formula	system	theory	remark	net s spin on the atom (in its PAW sphere) [electrons]	net p spin on the atom (in its PAW sphere) [electrons]
amorphous InGaZnO4 (cooled at 270 K/ps)	O atom (neighbours Zn at 1.90 Å (which has 3 O), Zn at 2.03 Å (4 O), In at 2.15 Å (3 O), Zn at 2.19 Å (5 O); 2.53 Å from the defect) at an O vacancy (charge +1; the missing O was bonded to 1 In and 3 Zn; nearest metals In at 1.6 Å, Zn at 1.9 Å, Zn at 2.3 Å, Zn at 2.4 Å and Ga at 3.6 Å)	LAK on r2SCAN geometries	a learned potential made the glass; this form is never the stable one in HSE06	0.005	0.082